According to PET-OMAD-S (machine-learned potential), tetragonal B5PAs2Sb2 (I-4m2) has a formation enthalpy of 0.12 eV per atom.